When Ca2 Cu3 Ga1 Ge4 in P-4m2, #115 is calculated with r2SCAN, the nearest-neighbour bond length d(Cu–Ge) is 2.39 angstrom, the nearest-neighbour bond length d(Ga–Ge) is 2.54 angstrom and the nearest-neighbour bond length d(Ca–Cu) is 3.11 angstrom.
When Sr4PdAu in C2/c is calculated with r2SCAN+rVV10, the resistivity × MFP, worst axis is 39.6 ×10⁻¹⁶ Ω m².
We ran r2SCAN on Gd-155 Mossbauer data on Gd1 Rh3 in P63/mmc, #194 and found that its ⟨δ⟩ relative to the SmPd3 source is 0.28 mm/s.
When Pt1 Ru1 Sn2 Ta2 in I-42d, #122 is calculated with r2SCAN, the elastic stiffness C11 is 273 GPa, the elastic stiffness C12 is 138 GPa, the elastic stiffness C13 is 137 GPa, the elastic stiffness C33 is 275 GPa, the elastic stiffness C44 is 81.6 GPa and the elastic stiffness C66 is 80.4 GPa.
We ran r2SCAN+rVV10 on SrIrSb in C2/m and found that its unscreened free-carrier plasma energy ħω_p is 2.38 eV, its lowest principal unscreened plasma frequency is 2.13 eV, its lowest plasmon energy is 12.41 eV, its plasmonic FOM (−Re ε/Im ε) at 633 nm is 0.02, its absorptance averaged over the solar spectrum in the opaque limit is 54 % and its luminous transmittance of a 10 nm thick film is 35 %.
We ran HSE06 on Cd1 O2 Zn1 in P21, #4 and found that its calculated minimum direct band gap is 1.40 eV and its calculated band gap with SOC is 1.39 eV.
When the 119Sn Mössbauer spectrum of Y3Co2Sn7 in Cmmm is calculated with r2SCAN, the average Mössbauer isomer shift (IS) referenced to CaSnO3 or SnO2 is 1.99 mm/s.
We ran r2SCAN on Mg5 Ni1 Zn4 in P4/mmm, #123 and found that its Drude plasma frequency is 6.85 eV, its RMS Fermi velocity is 9.72 ×10⁵ m/s, its ρ0 × λ is 10.8 ×10⁻¹⁶ Ω m², its min. plasma freq. is 6.04 eV, its maximum plasma frequency is 7.22 eV and its ρ × λ (best axis) is 10.1 ×10⁻¹⁶ Ω m².
We ran r2SCAN+rVV10 on Ag1 Co1 Te2 in R-3m, #166 and found that its elastic stiffness C11 is 85.3 GPa, its elastic stiffness C12 is 36.5 GPa, its elastic stiffness C13 is 43.8 GPa, its elastic stiffness C33 is 198 GPa, its elastic stiffness C44 is 2.9 GPa and its elastic stiffness C14 is 0.5 GPa.
When La2 P1 Pd2 Pt6 in Amm2, #38 is calculated with r2SCAN, the ε2 at 0.5 eV excluding the intraband (Drude) term is 55, the ε2 at 0.75 eV excluding the intraband (Drude) term is 44, the ε2 at 1 eV excluding the intraband (Drude) term is 41, the ε2 at 1.25 eV excluding the intraband (Drude) term is 33, the ε2 at 1.5 eV excluding the intraband (Drude) term is 31 and the ε2 at 2 eV excluding the intraband (Drude) term is 24.
We ran r2SCAN on In3 Sn3 Y10 in P-62m, #189 and found that its DOS at the Fermi level is 0.42 per eV per atom.
We ran r2SCAN+rVV10 on C9H11Cd2NO13 in P-1, #2 and found that its electron effective mass m* is 7.40 mₑ.
We ran r2SCAN on Au1 Nb4 Ta1 in P2/m, #10 and found that its resistivity × MFP, worst axis is 11.8 ×10⁻¹⁶ Ω m².
We ran r2SCAN on Ga2 Mg4 N1 in I41/amd, #141 and found that its volume-normalized absorption cross section of a small nanosphere in water (400–700 nm) is 10 μm²/μm³ and its volume-normalized absorption cross section of a small nanosphere in water (700–1350 nm) is 4.1 μm²/μm³.
When C6H18AsCl2NSi2 in P-1, #2 is calculated with r2SCAN+rVV10, the distance to the convex hull is 91 meV atom⁻¹, the cohesive energy per atom is 3.94 eV atom⁻¹ and the calculated density is 1.52 g/cm^3.
When Ag1 Ca2 In8 in P4/mmm, #123 is calculated with r2SCAN, the ε2 at 0.5 eV excluding the intraband (Drude) term is 101, the ε2 at 0.75 eV excluding the intraband (Drude) term is 76, the ε2 at 1 eV excluding the intraband (Drude) term is 51, the ε2 at 1.25 eV excluding the intraband (Drude) term is 48, the ε2 at 1.5 eV excluding the intraband (Drude) term is 37 and the ε2 at 2 eV excluding the intraband (Drude) term is 17.